[RPBE//r2SCAN+rVV10] fluorinated wurtzite ZnO(10-10), with 11.9 F per nm², reaction Zn* + 2 F* + H2(g) → Zn vacancy + ZnHF(g) + HF(g) at a top Zn atom (originally bonded to 4 F and 1 O), 1.34 nm² cell (remark: r2SCAN+rVV10 missed its lab check on which materials etch; the surface is metastable, as it has a lower form): overall reaction energy per atom removed = 1.58 eV
[r2SCAN+rVV10] bare bixbyite In2O3(111), reaction In* + 3 HCl(g) + NH3(g) → In vacancy holding 3 H + InCl3(NH3)(g) at a top In atom (originally bonded to 5 O), 1.78 nm² cell (remark: not checked against measurements; the last uptake includes an O atom's return to its site): overall reaction energy per atom removed = -2.66 eV
[ωB97M-V//r2SCAN+rVV10] LiF(100), reaction Li* + F* + C2H6(g) → Li vacancy + Li(C2H5)(g) + HF(g) at a top Li atom (originally bonded to 5 F), 1.18 nm² cell (remark: r2SCAN+rVV10 missed its lab check on which materials etch): overall reaction energy per atom removed = 6.84 eV
[rev-vdW-DF2//r2SCAN+rVV10] (0001) facet of LaF3, reaction La* + 3 F* + 2 SiH4(g) → La vacancy + LaH2F(g) + 2 SiH3F(g) at a top La atom (originally bonded to 9 F), 1.33 nm² slab cell (remark: r2SCAN+rVV10 missed its lab check on which materials etch): overall reaction energy per atom removed = 8.17 eV
[rev-vdW-DF2//r2SCAN+rVV10] ZrF4(100) in the β phase, reaction Zr* + 4 F* + 2 SiI4(g) → Zr vacancy + ZrF2I2(g) + 2 SiFI3(g) at a top Zr atom (originally bonded to 6 F), 1.54 nm² slab cell (remark: r2SCAN+rVV10 missed its lab check on which materials etch): overall reaction energy per atom removed = 2.28 eV
[ωB97M-V//r2SCAN+rVV10] (10-14) facet of MgCl2, reaction Mg* + 2 Cl* + 2 HI(g) → Mg vacancy + MgI2(g) + 2 HCl(g) at a top Mg atom (originally bonded to 5 Cl), 1.56 nm² slab cell (remark: r2SCAN+rVV10 missed its lab check on which materials etch): overall reaction energy per atom removed = 3.26 eV
[rev-vdW-DF2//r2SCAN+rVV10] (10-14) facet of NiCl2, reaction Ni* + 2 Cl* + HNMe2(g) → Ni vacancy + NiCl(NMe2)(g) + HCl(g) at a top Ni atom (originally bonded to 5 Cl), 1.44 nm² slab cell (remark: r2SCAN+rVV10 missed its lab check on which materials etch; its electronic state is in doubt): overall reaction energy per atom removed = 3.29 eV
[HSE06-D3(BJ)//r2SCAN+rVV10] alpha-AlF3(11-20), reaction Al* + 3 F* + 2 SiCl4(g) → Al vacancy + AlFCl2(g) + 2 SiFCl3(g) at a top Al atom (originally bonded to 5 F), 1.39 nm² slab cell (remark: r2SCAN+rVV10 missed its lab check on which materials etch): overall reaction energy per atom removed = 3.35 eV